tetragonal Li5PS (P4/mmm) by derived from r2SCAN and from AFQMC on cohesion (with the RPA's size correction) => cohesive energy by AFQMC per volume 0.2249 eV/Å³
monoclinic yttrium pentaphosphide (YP5) (P21/m) by r2SCAN+rVV10 => bulk modulus 72 GPa
orthorhombic C3VZr2 (Immm) by r²SCAN => volume 11.7 Å³/atom
orthorhombic Ga9Y3Zn2 (Immm) by r²SCAN => volume 18.4 Å³/atom
monoclinic CrTcOF5·4H2O(101) slab (P21) by r2SCAN+U+rVV10 => surface energy 0.71 J/m2
monoclinic Mg2N3Nb (C2/c) by HSE => computed band gap 1.95 eV
tetragonal B2MnMo2(111) slab (P4/mbm) by r²SCAN => surface energy 3.38 J/m2
trigonal S3TeW2 (P3m1) by derived from the RPA on the volume (on r2SCAN's orbitals) => density by the RPA 8.40 g/cm³